compound  symmetry  theory  result
LaZn3Ti4O12  Im-3  r2SCAN+U  highest nuclear quadrupole resonance frequency of oxygen 0.364 MHz
cubic Fr2BiCuCl6  Fm-3m, no. 225  r2SCAN+rVV10  highest nuclear quadrupole resonance frequency of chlorine 13.0 MHz
cubic Ra2MgPoO6  Fm-3m, no. 225  r2SCAN  highest nuclear quadrupole resonance frequency of oxygen 2.38 MHz
rhombohedral La2CS  R-3m, no. 166  r2SCAN  highest nuclear quadrupole resonance frequency of sulfur 0.138 MHz